First-principles data

The (110) surface of ScAlN2 (space group P4/mmm) (8.7 Å film) was studied in PBEsol (remark: doubtful: it includes the strain energy of another functional's geometry), where its surface energy equals 1.18 J/m². A two-dimensional structure of ZnPbCl6 was studied in HSE06@PBE, where its calculated band gap equals 3.02 eV. Within HSE06, a two-dimensional structure of Hf2PSeSCl (remark: doubtful: it includes the strain energy of another functional's geometry) is found to have an E_mix (reference: Hf2PS2Cl and Hf2PSe2Cl sheets of the same type) of -2.398 meV/atom. Within PET-MAD-S 1.6 (machine-learned potential), a two-dimensional structure of ZrTaS2Se2 (space group Pm) (1 monolayer) (remark: doubtful: it includes the strain energy of another functional's geometry) is found to have a formation energy of -1.33 eV atom⁻¹. Within r2SCAN+D3(BJ), AlIn3As2Sb2 (space group Fmm2) (remark: doubtful: it includes the strain energy of another functional's geometry) is found to have a formation energy of -0.29 eV atom⁻¹. Within PBE, the (110) surface plane of TaNbWC3 (space group I4mm) (d_slab = 8.8 Å) is found to have a density of states within about 0.2 eV of the Fermi energy of 0.471 states/eV per atom. A two-dimensional structure of SnBiSbTe4 (space group R3m) (2L) was studied in PBE (remark: doubtful), where its E_vac − E_CBM equals 4.39 eV. Within PBEsol, ordered Sc0.8In0.2N (space group R-3m) is found to have a Voigt–Reuss–Hill shear modulus of 139.1 GPa, an E_Hill of 340.9 GPa, a C11 of 415.3 GPa and a C12 of 109.4 GPa. The (111) surface plane of CdH2 (space group Fm-3m) (d_slab = 11.7 Å) was studied in PBE (remark: doubtful: the cells may differ in a second way, such as a distortion that only some of them made, so their differences needn't come from the stated change), where its vacuum work function equals 4.02 eV. Within PBE, ScIn6GaO12 (space group R3) (remark: doubtful: it includes the strain energy of another functional's geometry) is found to have a formation energy of -1.79 eV atom⁻¹. Na5Ag3Se4 (space group P-43m) was studied in LDA, where its speed of sound (longitudinal, polycrystalline) equals 3.822 km s⁻¹, its shear sound speed (polycrystalline) equals 1.980 km s⁻¹ and its elastic Debye temperature θ_D equals 236.0 K. Within LDA, a neutral interstitial hydrogen atom (H_i) in dihafnium silicide (space group I4/mcm) (24 atoms per supercell) is found to have a largest displacement of a host atom of 0.053 Å. Within PBE, Pt2Si3 (space group P63/mmc) is found to have a density of states within about 0.4 eV of the Fermi energy of 0.295 states/eV per atom. Within HSEsol, the (100) surface plane of Cd5S2Se2Te (space group I-4m2) (d_slab = 6.5 Å) is found to have a calculated band gap of 1.99 eV. Within PBE0@PBE, GaAlAsSb (space group R3m) is found to have a calculated minimum vertical band gap of 1.827 eV. The (11-20) surface plane of GaVC2 (space group R3m) (d_slab = 9.8 Å) was studied in PBEsol, where its E_vac − E_CBM equals 3.94 eV. Within PBE+D3, a sheet of Sb2Te3 (space group R-3m) (2 layers) is found to have a directional harmonic mean hole mass ⟨1/m_h*⟩⁻¹ of 0.130 m0. A neutral missing zirconium atom (v_Zr) (site 1 of 3) in Hf2Zr3CN4 (space group Cm) (30 atoms per supercell) was studied in r2SCAN, where its density of states within about 0.4 eV of the Fermi energy equals 0.248 states/eV per atom. Within PBE+D3(BJ), a bismuth dopant on a tellurium site (Bi_Te) in WMoS3Te (space group P3m1) (sublattice concentration 1/4) is found to have a length of lattice vector a of 3.220 Å, a c-axis lattice parameter of 12.54 Å, a doped-site bond distance d_avg, averaged over the 3 nearest neighbours of 2.907 Å and a volumetric strain based on volume per atom of -0.084 %. Within PBE, a neutral Nb vacancy in TaNbO5 (space group C2/m) (28-atom cell) (remark: doubtful: the result may have an error that comes from the set-up or the analysis) is found to have a mean outward NN displacement Δr around the defect of -0.529 Å. The (110) surface plane of half-Heusler zirconium nickel tin (d_slab = 10.7 Å) was studied in LDA, where its surface energy equals 2.25 J/m². Within PBEsol, an indium dopant on a tin site (In_Sn) (site 2 of 2) in Sn2SiGe3 (space group P3m1) (12.5% In substitution) is found to have a density of states within about 0.4 eV of the Fermi energy of 0.130 states/eV per atom. A neutral missing niobium atom (v_Nb) (site 4 of 4) in Nb6BC3 (space group C2) (30 atoms per supercell) was studied in r2SCAN, where its density of states within about 0.4 eV of the Fermi energy equals 0.377 states/eV per atom. The (110) surface of Nb2RhGa (space group Pmmm) (11.6 Å film) was studied in PBEsol, where its density of states within about 0.2 eV of the Fermi energy equals 0.731 states/eV per atom.